Simulation summary

## amorphous InGaZnO4 of low density (5.24 g/cm³), Zn atom (bonded to 4 O; 3.47 Å from the defect) at interstitial H (charge -1; as H on metal; nearest metals Zn at 1.7 Å, Zn at 1.8 Å, Zn at 3.5 Å, Ga at 3.6 Å and In at 3.7 Å)
LAK on r2SCAN geometries results
remark: such values missed their lab check; a learned potential made the glass; usually not the lowest form at this charge; includes a lasting rearrangement of the glass; the sign means little, as η is near 1
⁶⁷Zn NQCC (C_Q): 28.0 MHz